DFT results

α-cristobalite SiO2(101) surface with 4.9 single silanol groups per nm², band of the Si-O stretch of OH bonded to Si (2 modes per cell) at the reacting site after the step Ge-O-H* + Hf(NMe2)4 → Ge-O-Hf(NMe2)3* + HNMe2 (earlier: GeCl4 binds at O-H and loses Cl as HCl, then H2O replaces the grafted group's Cl with OH, releasing HCl (three times)), 1.6 nm² supercell by GGA-PBEsol (remark: not checked against measurements; the product may have lower forms; rough, from few k-points) => I_IR per cell (in-plane, x + y) 240 km/mol